Computed values

## CsLuBeSe3 (Cmcm, No. 63)
r2SCAN+SOC results
spin-splitting energy ΔE (VB): 0.00 meV
coefficient α of the SOC-induced valence-band spin splitting: 0.00 eV Å
spin splitting Δ_CB: 0.00 meV
conduction band spin splitting parameter α_c: 0.00 eV Å

## Y5O4(TeO3)2Cl3 (C2/m)
r2SCAN shifted to the HSE06 gap results
n (λ = 589 nm, E at 20° to c): 1.94
n_b(589 nm): 1.98
refractive index at 589 nm for light polarized at 20° to a: 2.03

## ZrPdGe (Pnma, No. 62)
DFT (r2SCAN) results
mean Bader basin volume V_Bader of Zr: 14.4 Å³
mean Bader basin volume V_Bader of Pd: 18.6 Å³
mean Bader basin volume V_Bader of Ge: 18.4 Å³

## CaYAuSi3 (Fmmm, No. 69)
DFT (r2SCAN) results
Im ε_inter at ħω = 3 eV: 14
Im ε_inter at ħω = 5 eV: 7.6

## C6H8N10S2Zn (P-1)
r2SCAN+rVV10 results
mean Bader charge on zinc atoms: 1.26 e
mean Bader charge on carbon atoms: 0.42 e
mean Bader charge on nitrogen atoms: -0.68 e
mean Bader charge on hydrogen atoms: 0.30 e
mean Bader charge on sulfur atoms: 0.30 e

## La3Pd7Ag2 (R-3m, No. 166)
DFT (r2SCAN) results
mean Bader basin volume V_Bader of La: 21.5 Å³
mean Bader basin volume V_Bader of Pd: 19.3 Å³
mean Bader basin volume V_Bader of Ag: 18.3 Å³

## C13H14O5 (P2_1, No. 4)
r2SCAN+rVV10 results
mean Bader charge on carbon atoms: 0.32 e
mean Bader charge on hydrogen atoms: 0.10 e
mean Bader charge on oxygen atoms: -1.11 e

## Pt4GaAl (Cmcm)
DFT (r2SCAN) results
N(E_F): 0.37 per eV per atom